DFT results

Compound  Space group  Case  Method  Remark  Result
Al3Sc  Pm-3m  Cr on Sc's site at the antiphase boundary on (111), with a shift of 1/2[1-10]  RPBE on r²SCAN geometries  not checked against measurements; the reference site may not be converged  ΔE_seg (site adjacent to the fault plane, nearest position, negative = segregation favored) -0.436 eV
Si(100)-(2×1), with one F on each dimer atom  -  surface F atom (bonded to Si of the adsorbate; 0.5 Å above the adsorbate-free surface's top heavy atom) beside reacted SiHMe3 (split into C3H9FSi (with F from the slab, with no bond to the surface) and H (on Si)), coverage 0.85 per nm²  r²SCAN on r²SCAN+rVV10 geometries  other products may be lower  Bader charge on F in the ground state -0.88 e; QTAIM charge of F in the presence of the core hole, including the hole's charge -0.07 e
SiMe3Cl adsorbed on Si0.5Ge0.5(100)-(2×1), with one H on each dimer atom  -  associative (non-dissociative) adsorption at 0.82 nm⁻²  ωB97M-V//r²SCAN+rVV10  not checked against measurements; one random arrangement of the alloy  ΔE_ads (negative means binding) -0.41 eV
(11-20) slab in vacuum with 10 cation layers cleaved from bulk wurtzite ZnO (space group P6_3mc)  -  replacement of 3 O by 2 N at an areal density of 1 per 29 Å² on each face  r²SCAN+rVV10  not checked against measurements  E_surf (mean of both faces, relative to the crystal and free NH3 and H2O at 0 K) 4.0 J m⁻²; energy relative to the bulk wurtzite (P63mc) phase and free NH3 and H2O at 0 K 721.5 meV per cation; ΔE per 3 O → 2 N substitution (vs. bare film, NH3 in, H2O out, negative if favorable) 4.764 eV; unsigned vacuum potential jump ΔV_vac between opposite faces 0.01 eV; shift in bulk-based ionization potential from the bare-slab value (averaged over both surfaces) -0.80 eV
oxygen vacancy in amorphous In–Ga–Zn–O (In:Ga:Zn = 1:3:2)  -  realization no. 7 of the 168-atom cell  HISS  a learned potential made the glass; not checked against measurements  (+2/0) charge transition level below the conduction band minimum, between the most stable site of each charge state 0.75 eV
B at the Σ9 (221)[1-10] symmetric tilt grain boundary in bcc Mo  -  one solute atom per 0.89 nm²  r²SCAN  not checked against measurements  E_seg^FS of an interstitial solute from bulk Mo, solute kept at its as-cleaved position (negative = bound) -2.21 eV
clean Ru(0001)  -  reaction Ru(tmm)(CO)3 → Ru(tmm)(CO)2* + CO* (Ru(tmm)(CO)3 = tricarbonyl(trimethylenemethane)ruthenium) at a full inhibitor layer of methanethiol (bound by MeSH → CH3S* + ½ H2; 6.3 per nm²), less one molecule per cell,, 1.57 nm² surface unit cell, gas-phase pressure of 10 Pa  transition-state theory on optB88-vdW//r²SCAN+rVV10  not checked against measurements; a spectator ligand has slipped on or left its metal; from a constrained structure, not a true saddle; the inhibitors move aside, over an unknown barrier; the top may be a constrained point on the way into the layer; with estimated vibrations  log10 of the net rate per site in s⁻¹ at 150 °C, ignoring competing reactions -12.3; log10 of the net rate per site in s⁻¹ at 250 °C, ignoring competing reactions -10.3; log10 of the net rate per site in s⁻¹ at 350 °C, ignoring competing reactions -8.8
Al2MgO4 spinel  -  Ga_Mg  HSE  a lower state may be missing; a charge may not be stable; the host's gap may be too narrow; this method missed its lab check  trap level Et − Ev (0/+) 6.51 eV; trap depth Ec − Et (0/+) 0.67 eV; trap level Et − Ev (-/0) 6.52 eV; trap depth Ec − Et (-/0) 0.66 eV
the reaction Ir(Me-amd)(CO)2(g) + 1/2 H2O2(g) → Ir(s) + CH3NC(CH3)NCH2(g) + 2 CO(g) + H2O(g)  -  Me-amd: N,N'-dimethylacetamidinate  CCSD(T) with measured sublimation enthalpies  -  reaction enthalpy ΔH at T = 298 K 0.19 eV
As(CF3)2⁻ + CF3 channel of dissociative attachment to As(CF3)3 in the gas phase  -  -  B2GP-PLYP-D3(BJ)//ωB97X-D3(BJ)  not checked against measurements  0 K thermochemical limit for the reaction -0.03 eV
gaseous Se(OEt)  -  name: ethoxoselenium  r²SCAN-D4//ωB97X-D3(BJ)  not checked against measurements  vertical ionization potential 8.63 eV; adiabatic IE 8.44 eV; vertical electron affinity EA_v 1.49 eV; EA (adiabatic) 1.76 eV; vertical detachment energy of the anion 1.86 eV
amorphous InGaZnO4 cooled from the melt at 270 K/ps  -  O atom (bonded to 2 In and 1 Zn; to 3 In and 1 Zn without the defect; 2.75 Å from the defect) at an O vacancy holding one H (charge +1; as H on metal; the missing O was bonded to 2 In, 1 Ga and 1 Zn; nearest metals Ga at 1.8 Å, Zn at 2.2 Å, In at 2.6 Å, In at 2.8 Å and Ga at 3.3 Å)  r²SCAN  not checked against measurements; a learned potential made the glass; without the cell's charged background, about 0.2 eV higher per unit of positive charge; with the core hole its sign may differ  initial-state chemical shift of the O 1s binding energy from its mean in the defect-free film -0.12 eV; initial-state O 1s core-level binding energy shift relative to the same atom in the defect-free structure 0.15 eV
gas-phase PtCl2(CO)2 + AlH3 ligand-exchange product complex before dissociation into PtHCl(CO)2 and AlH2Cl  -  2S+1 = 1  PW6B95-D3(BJ)//ωB97X-D3(BJ)  not checked against measurements  enthalpy relative to the separated reactants at 298 K -175.6 kJ/mol
F⁻ formation from gaseous TeOF by electron-induced ion-pair dissociation, leaving TeO⁺  -  -  r²SCAN-D4//ωB97X-D3(BJ)  not checked against measurements  0 K thermochemical limit for the reaction 9.88 eV
gaseous CoFCl2  -  name: dichlorofluorocobalt  ωB97M-V//ωB97X-D3(BJ)  not checked against measurements  vertical ionization potential 11.79 eV; IE_ad (rearranged cation structure) 10.70 eV; vertical electron affinity EA_v 4.00 eV; EA (adiabatic) 4.42 eV
CaF2(111)  -  top Ca atom (originally bonded to 7 F) carrying 1 hfac (the surface has 1 F fewer), 1.52 nm² cell  r²SCAN+rVV10  -  Bader net atomic charge (NAC) of Ca 1.69 e; sum of the Bader charges of the ligands -0.89 e; outward relaxation of the Ca atom -0.01 Å; length of the shortest bond between Ca and a surface atom 2.29 Å; number of bonds anchoring the calcium atom to the surface that remain 6
surface reaction TiBr2(ads) + H(ads) → TiBr(ads) + HBr(ads) on Si-terminated C49 TiSi2(021) (a < c < b setting)  -  -  harmonic transition-state theory on r²SCAN+rVV10//rev-vdW-DF2  the same calculation in rev-vdW-DF2 missed its lab check on barriers  200 °C forward rate constant per site at unit coverages, log10(k/s⁻¹) -4.9; 300 °C forward rate constant per site at unit coverages, log10(k/s⁻¹) -1.7; 400 °C forward rate constant per site at unit coverages, log10(k/s⁻¹) 0.5; log10 kb (s⁻¹ per site, unit coverages) at 300 °C 11.3
monoclinic HfO2  P21/c  C on O's site next to interstitial H, on the O site with 4 Hf neighbours at a mean 2.20 Å, net spin 1 μB at charge 0 and 0 μB at charge -1, in a metastable form at charge 0  HSE  one charge is never the lowest (negative U); the host also self-traps holes; such energies were too low in their lab check  classical (Franck-Condon) emission energy for radiative hole capture at charge -1 1.56 eV; vertical optical transition energy for hole ionization at q = 0 3.66 eV
hydroxylated (101) face of α-cristobalite SiO2 with 4.9 OH nm⁻² present as single silanols  -  band of the Hf-O stretch of OH bonded to Hf (one mode per cell) at the reacting site before the step Hf-O-H* + SiH3(NiPr2) → Hf-O-SiH3* + HNiPr2 (earlier: HfCl4 binds at O-H and loses Cl as HCl, then H2O replaces the grafted group's Cl with OH, releasing HCl (three times)), cell area 1.6 nm²  r²SCAN+rVV10  -  mean internuclear distance r of the bonds taking part in the stretch 1.916 Å; k∥ (Cartesian, interatomic, along the bond) 25.2 eV/Å²
splitting of surface-bound Rh(CF3C(O)CC(CF3)O)(CO)2 into surface-bound Rh(CO)2 and CF3C(O)CC(CF3)O on rhodium(111)  -  -  rev-vdW-DF2  the barrier may be far too high, as the path may not begin at the reactant's lowest pose  r(Rh···C) of the scissile bond in the transition structure 3.74 Å; rigid-slab imaginary frequency at the first-order saddle point, given as a positive number 44 1/cm; Q_ads^TS (Bader, net) -1.09 e; ZPE correction to Ea,fwd 0.01 eV
4H-SiC(000-1), with one F on each top C atom  -  etch step F2(g) → F (near the surface, with no covalent bond to it) + F (on its neighbour Si), with the surface's C-Si parted (the first reaction of F2 near the C-Si back bond of (*Si)3CF), 0.98 nm² surface cell  r²SCAN+rVV10  on the hexagonally stacked one of this polytype's two terraces  transition-state Bader charge of the reacting Si atom 2.83 e; transition-state Bader charge of the reacting C atom -1.55 e
intralayer H interstitial in free-standing monolayer 1T-PtSe2  -  -  dielectric-dependent range-separated hybrid r²SCAN  such values missed their lab check  trap level Et − Ev (-/0) 1.65 eV; trap depth Ec − Et (-/0) 0.82 eV; absolute (0/-1) transition level (vacuum level = 0) -4.79 eV
non-crystalline In-Zn oxide of metal composition In:Zn = 2:1  -  O atom (bonded to 4 In; 3.91 Å from the defect) at an O vacancy (charge +2; the missing O was bonded to 3 In; nearest metals In at 2.2 Å, In at 2.2 Å, In at 2.8 Å, In at 3.3 Å and In at 3.6 Å)  r²SCAN  such values missed their lab check; a learned potential made the glass; includes a lasting rearrangement of the glass  ¹⁷O C_Q 1.37 MHz; η (EFG) 0.68
HCl adsorbed on the bare (111) facet of Pt  -  coverage 0.94 per nm², reacted: split into Cl (on Pt) and H (on Pt), 1 Cl-H bond opened  vdW-DF2  the same calculation in r2SCAN+rVV10 missed its lab check; other products may be lower  reactive adsorption energy from the gas (negative if exothermic) -0.74 eV